* scheelite-type strontium tungstate: DFT-r2SCAN calculated electronic band gap 5.0 eV
* LiAlSnF$_8$ [P$\bar{1}$, No. 2]: DFT-HSE06 calculated electronic band gap 7.2 eV
* Al$_2$TeO$_6$ [P4$_2$/mnm, No. 136]: DFT-HSE06 calculated electronic band gap 4.4 eV
* SrHfN2 [Pna21]: DFT-r2SCAN calculated electronic band gap 2.6 eV